First-principles data

Crystal & System & Theory & Result \\
\hline
gaseous La(allyl)3 & name: tris(allyl)lanthanum & ωB97M-V//ωB97X-D3(BJ) & C 2p share of the orbital emptied by vertical ionization 85 %; La 5d share of the orbital emptied by vertical ionization 10 %; root-mean-square radius of the orbital emptied by vertical ionization 2.1 Å \\
gaseous Ta(CH2SiMe3)Cl4 & name: tetrachloro(trimethylsilylmethyl)tantalum & ωB97M-V//ωB97X-D3(BJ) & C 2p share of the orbital emptied by vertical ionization 61 %; Cl 3p share of the orbital emptied by vertical ionization 12 %; Ta 5d share of the orbital emptied by vertical ionization 10 %; Si 3p share of the orbital emptied by vertical ionization 8 %; H 1s share of the orbital emptied by vertical ionization 4 %; root-mean-square radius of the orbital emptied by vertical ionization 2.2 Å \\